1. Li3O9Ti4 (space group Cm): DFT-r2SCAN (remark: the magnetic order is undecided) total magnetic moment per atom 0.1 μB/atom
2. FeSc2Si2 (space group P4/mbm): DFT-r2SCAN E_f -0.6 eV/atom